Calculated properties

Task: estimate the r²SCAN + spin-orbit coupling result for holes in wurtzite InSb (P63mc) (remark: The undoped crystal's own electrons and holes change the coefficient by 10 μV/K or more up to 10¹⁹ per cm³ at 300 K, up to 10¹⁹ at 600 K and up to 10¹⁹ at 900 K, and the second set's often at heavier doping and lower temperature too. Those values, of which some even have their sign reversed, hang on the gap, and on giving electrons and holes the same relaxation time. r2SCAN can close a real gap. HSE06 gives these bands a gap of 0.12 eV).
Answer: maximum PF/τ at 300 K 3.0 ×10¹⁰ W/(m K² s), maximum PF/τ at 600 K 9.4 ×10¹⁰ W/(m K² s) and maximum PF/τ at 900 K 18 ×10¹⁰ W/(m K² s)

Task: estimate the r²SCAN + spin-orbit coupling result for mobile electrons in K$_2$HfF$_6$ (C2/c, no. 15) (remark: The electrons are so heavy that they may hop rather than move in bands, which the calculation assumes).
Answer: S (300 K, doping 1e+18 cm⁻³) -712 uV/K, S (300 K, doping 1e+19 cm⁻³) -514 uV/K, S (300 K, doping 1e+20 cm⁻³) -320 uV/K and S (300 K, doping 1e+21 cm⁻³) -149 uV/K

Q: What does r²SCAN give for Sr4Sb6O19 (I23)?
A: The root-mean-square displacement of Sr along one axis at 298 K is 0.095 Å, the root-mean-square displacement of Sb along one axis at 298 K is 0.060 Å and the root-mean-square displacement of O along one axis at 298 K is 0.085 Å.

Task: estimate the r²SCAN+U result for spinel ZnFe$_2$O$_4$ (at a temperature of 600 K).
Answer: phonon frequency at which cumulative κ$_{lat}$ reaches 50% of the total 60 cm⁻¹ and phonon frequency at which cumulative κ$_{lat}$ reaches 90% of the total 182 cm⁻¹